Calculated properties

Cu at the (112̄4)[11̄00] symmetric tilt boundary in hexagonal close-packed Ru (solute in place of Ru, solute density per area 1.55 nm⁻²) was studied in r²SCAN + Landauer transport (remark: this method missed its lab check on pure metals' clean boundaries; may not be converged), where its impurity-induced excess boundary resistance (resistance × area) equals -0.056 fΩ m², its resistance–area product (RA) equals 0.687 fΩ m², its mean electron reflection probability equals 54.8 % and its areal Landauer conductance equals 0.7977 ×10¹⁵ S/m². the fcc Rh Σ9 (221)[11̄0] symmetrical tilt grain boundary containing B (interstitial, 4.62 solute atoms/nm²) was studied in r²SCAN + Landauer transport (remark: this method missed its lab check on pure metals' clean boundaries; may not be converged), where its impurity-induced excess boundary resistance (resistance × area) equals 0.068 fΩ m², its resistance–area product (RA) equals 0.472 fΩ m², its mean electron reflection probability equals 51.6 % and its areal Landauer conductance equals 1.093 ×10¹⁵ S/m². NiAl (CsCl structure) Σ3 (112)[11̄0] STGB containing Ag substituted for Al (segregant areal density 2.49 nm^-2) was studied in LAK + Landauer transport (remark: the same calculation in r2SCAN missed its lab check on pure metals' clean boundaries; may not be converged), where its impurity-induced excess boundary resistance (resistance × area) equals 0.045 fΩ m², its resistance–area product (RA) equals 0.351 fΩ m², its mean electron reflection probability equals 26.8 % and its areal Landauer conductance equals 0.7649 ×10¹⁵ S/m². Within LAK + Landauer transport, Ti at the Σ3 symmetric tilt GB (coherent twin, plane (112), axis [11̄0]) in bcc Mo (solute in place of Mo, solute density per area 8.22 nm⁻²) (remark: the same calculation in r2SCAN missed its lab check on pure metals' clean boundaries; the solute hardly binds there; the solute's site lies off the boundary plane; the solute changed the boundary's structure; may not be converged) is found to have an impurity-induced excess boundary resistance (resistance × area) of 0.233 fΩ m², a resistance–area product (RA) of 0.909 fΩ m², a mean electron reflection probability of 51.2 % and an areal Landauer conductance of 0.5627 ×10¹⁵ S/m². Within r²SCAN + Landauer transport, the Ru impurity in the coherent twin boundary (Σ3 [11̄0](111) symmetric tilt) of FCC Cu (solute in place of Cu, solute density per area 6.02 nm⁻²) (remark: this method missed its lab check on pure metals' clean boundaries; the solute hardly binds there; the solute's site lies off the boundary plane; may not be converged) is found to have an impurity-induced excess boundary resistance (resistance × area) of 0.695 fΩ m², a resistance–area product (RA) of 0.720 fΩ m², a mean electron reflection probability of 44.5 % and an areal Landauer conductance of 0.6187 ×10¹⁵ S/m². Within LAK + Landauer transport, tin impurity at the Σ5 (210)[001] symmetric tilt boundary in fcc iridium (solute in place of Ir, solute density per area 1.21 nm⁻²) (remark: the same calculation in r2SCAN missed its lab check on pure metals' clean boundaries; may not be converged) is found to have an impurity-induced excess boundary resistance (resistance × area) of 0.079 fΩ m², a resistance–area product (RA) of 0.564 fΩ m², a mean electron reflection probability of 53.2 % and an areal Landauer conductance of 0.9444 ×10¹⁵ S/m². Cl substituting for Al at the Σ5 (310)[001] symmetric tilt grain boundary in CsCl-type RuAl (3.55 solute atoms per nm²) was studied in r²SCAN + Landauer transport (remark: this method missed its lab check on pure metals' clean boundaries; the functionals differ widely on the added resistance; may not be converged), where its impurity-induced excess boundary resistance (resistance × area) equals 0.13 fΩ m², its resistance–area product (RA) equals 2.51 fΩ m², its mean electron reflection probability equals 76.6 % and its areal Landauer conductance equals 0.3054 ×10¹⁵ S/m². F at the asymmetric 52.2° grain boundary (3 -4 0)/(2 -11 10) (Σ75) in bcc W (lowest arrangement found, 2.66 solute atoms per nm²) was studied in r²SCAN + Landauer transport (remark: this method missed its lab check on pure metals' clean boundaries; the solute changed the boundary's structure), where its impurity-induced excess boundary resistance (resistance × area) equals 0.070 fΩ m², its resistance–area product (RA) equals 1.70 fΩ m², its average electron reflection coefficient, incident from the (3 4̄ 0) grain equals 57.9 %, its average electron reflection coefficient, incident from the (2 1̄1 10) grain equals 58.3 % and its areal Landauer conductance equals 0.3421 ×10¹⁵ S/m².